{"formula": "triclinic Al11FeLa", "sg": "P-1", "case": "neutral La_i defect, periodic cell with 26 atoms", "xc": "r2SCAN", "greatest distance moved by any host atom [Å]": 1.923}
{"formula": "rhombohedral ZrP (zirconium monophosphide)", "sg": "R3m", "case": "neutral Zr_i defect, periodic cell with 28 atoms", "xc": "r2SCAN", "greatest distance moved by any host atom [Å]": 0.444}
{"formula": "tetragonal MnNa2Se4Sn", "sg": "P-4", "case": "neutral Cu_i defect, periodic cell with 32 atoms", "xc": "r2SCAN", "greatest distance moved by any host atom [Å]": 1.007}
{"formula": "Hf6CN5", "sg": "P2/m", "case": "neutral O interstitial, 24-atom cell", "xc": "r2SCAN", "greatest distance moved by any host atom [Å]": 0.291}
{"formula": "LaMn2Al2C", "sg": "P4/mmm", "case": "neutral Al interstitial, 24-atom cell", "xc": "r2SCAN", "remark": "doubtful", "greatest distance moved by any host atom [Å]": 1.484}
{"formula": "hexagonal CHfRuW", "sg": "P-6m2", "case": "neutral W_i defect, periodic cell with 32 atoms", "xc": "r2SCAN", "greatest distance moved by any host atom [Å]": 2.472}
{"formula": "TlTaF6", "sg": "R-3m", "case": "neutral Ta interstitial, 24-atom cell", "xc": "r2SCAN", "greatest distance moved by any host atom [Å]": 0.794}
{"formula": "monoclinic Ge2N8Si3Sn", "sg": "Pm", "case": "neutral V_N defect (site 6 of 8), periodic cell with 28 atoms", "xc": "r2SCAN", "greatest distance moved by any host atom [Å]": 0.551}
{"formula": "tetragonal MgRu2Sn2", "sg": "P4/mbm", "case": "neutral Sn_i defect, periodic cell with 30 atoms", "xc": "r2SCAN", "greatest distance moved by any host atom [Å]": 2.327}
{"formula": "tetragonal Ge2Ni2Yb", "sg": "I4/mmm", "case": "neutral B_i defect, periodic cell with 25 atoms", "xc": "r2SCAN", "greatest distance moved by any host atom [Å]": 0.414}
{"formula": "vacancy-ordered double perovskite rubidium hexabromotitanate(IV)", "case": "neutral O_i defect, periodic cell with 36 atoms", "xc": "r2SCAN", "greatest distance moved by any host atom [Å]": 1.518}
{"formula": "trigonal Cd3Hg3S5Te", "sg": "P3m1", "case": "neutral Te_i defect, periodic cell with 36 atoms", "xc": "r2SCAN", "greatest distance moved by any host atom [Å]": 1.375}
{"formula": "SrN6", "sg": "Fddd", "case": "neutral O interstitial, 56-atom cell", "xc": "HSE06", "greatest distance moved by any host atom [Å]": 0.813}
{"formula": "trigonal TaSi2 (tantalum disilicide)", "sg": "P3212", "case": "neutral C_i defect, periodic cell with 27 atoms", "xc": "r2SCAN", "greatest distance moved by any host atom [Å]": 0.330}
{"formula": "monoclinic BaCrO6Se", "sg": "C2", "case": "neutral Ba_i defect, periodic cell with 27 atoms", "xc": "r2SCAN", "greatest distance moved by any host atom [Å]": 0.467}
{"formula": "cubic Pt12W", "sg": "Im-3", "case": "neutral H_i defect, periodic cell with 26 atoms", "xc": "r2SCAN", "greatest distance moved by any host atom [Å]": 0.023}
{"formula": "PdNi3Ga3Al", "sg": "R3", "case": "neutral C interstitial, 32-atom cell", "xc": "r2SCAN", "greatest distance moved by any host atom [Å]": 0.336}
{"formula": "rhombohedral GeIn2O6Zn", "sg": "R3", "case": "neutral He_i defect, periodic cell with 40 atoms", "xc": "r2SCAN", "greatest distance moved by any host atom [Å]": 0.171}
{"formula": "cubic Ca4Cu", "sg": "Pm-3m", "case": "neutral O_i defect, periodic cell with 40 atoms", "xc": "r2SCAN", "greatest distance moved by any host atom [Å]": 0.466}
{"formula": "triclinic Cd5Hg2S8Zn", "sg": "P1", "case": "neutral Cd_i defect, periodic cell with 32 atoms", "xc": "HSE06", "greatest distance moved by any host atom [Å]": 2.630}
{"formula": "orthorhombic CGe5Si6", "sg": "C222", "case": "neutral V_Si defect (next to 1 C), periodic cell with 24 atoms", "xc": "r2SCAN", "greatest distance moved by any host atom [Å]": 0.483}
{"formula": "tetragonal Br2K4O", "sg": "I4/mmm", "case": "neutral K_i defect, periodic cell with 35 atoms", "xc": "r2SCAN", "greatest distance moved by any host atom [Å]": 0.658}
{"formula": "orthorhombic BC2F2LiO4", "sg": "Cmcm", "case": "neutral V_C defect, periodic cell with 40 atoms", "xc": "HSE06", "greatest distance moved by any host atom [Å]": 1.024}
{"formula": "triclinic C3Cr2Ta2", "sg": "P-1", "case": "neutral Cr_i defect, periodic cell with 35 atoms", "xc": "r2SCAN", "greatest distance moved by any host atom [Å]": 0.146}
{"formula": "monoclinic Ge3Si2", "sg": "C2/c", "case": "neutral Ge_i defect, periodic cell with 50 atoms", "xc": "r2SCAN", "greatest distance moved by any host atom [Å]": 0.131}
{"formula": "orthorhombic PbSn2Te3", "sg": "Immm", "case": "neutral Pb_Sn defect, periodic cell with 30 atoms", "xc": "r2SCAN", "remark": "doubtful: the cells may differ in a second way, such as a distortion that only some of them made, so their differences needn't come from the stated change", "greatest distance moved by any host atom [Å]": 0.140}
{"formula": "HfCoSi", "sg": "Pnma", "case": "neutral Co interstitial, 24-atom cell", "xc": "r2SCAN", "greatest distance moved by any host atom [Å]": 0.394}
{"formula": "tetragonal B2CoN2NiY2", "sg": "P-4m2", "case": "neutral Co_i defect, periodic cell with 32 atoms", "xc": "PBEsol", "greatest distance moved by any host atom [Å]": 1.471}
{"formula": "tetragonal As3Ca2Mg5N2", "sg": "I4/mmm", "case": "neutral V_Ca defect, periodic cell with 24 atoms", "xc": "r2SCAN", "greatest distance moved by any host atom [Å]": 0.101}
{"formula": "tetragonal CuLa2Rh4Sn3", "sg": "P-4m2", "case": "neutral Sn_i defect, periodic cell with 30 atoms", "xc": "r2SCAN", "greatest distance moved by any host atom [Å]": 2.562}
{"formula": "MgAg3Ga3", "sg": "R-3", "case": "neutral C interstitial, 28-atom cell", "xc": "PBEsol", "greatest distance moved by any host atom [Å]": 1.749}
{"formula": "monoclinic Cd2Pb4S3Se3", "sg": "C2/m", "case": "neutral H_i defect, periodic cell with 36 atoms", "xc": "PBEsol", "greatest distance moved by any host atom [Å]": 0.388}